Computed values

## ZrPbO4 (I41md, no. 109)
GW (G₀W₀@HSE06) results
computed minimum direct band gap: 2.390 eV